## CaCo$_{2}$Ga$_{2}$ [Fddd]
DFT (r2SCAN) results
density: 5.819 g/cm³
mean distance to the nearest neighbour: 2.451 Å
lattice constant a: 5.434 Å
lattice constant b: 9.927 Å
lattice constant c: 12.59 Å
mean distance from Ca to its 18 nearest neighbours: 3.269 Å